When O at an interstitial site near the interface between (001)-oriented bixbyite In$_{2}$O$_{3}$ and an amorphous Al$_{2}$O$_{3}$ overlayer (0.0 Å into the amorphous Al2O3 from interface 2, bonded to 1 Al + 1 In + 1 O at charge +2, bonded to 4 In at charge -2) is calculated with TASK (remark: one site in one model; the defect moves or rebonds away from this site; its depth differs with its charge; the same calculation in HSE06 missed its lab check), the transition level above valence band of bixbyite In2O3 (0/-2) is 1.84 eV.